| Crystal | Symmetry | Functional | B_0 [GPa] | measured |
|---|---|---|---|---|
| SrTi2SnO6 | Fm-3m | GGA-PBEsol | 188 | - |
| potassium chloride (KCl) | - | GGA-PBE | 16 | bulk modulus = 17.4 GPa (rocksalt, 293 K) |
| Li3Co2AgO6 | C2/m | SevenNet-0 (machine-learned potential) | 84 | - |
| TaNbC2 | P4/mmm | r²SCAN | 326 | - |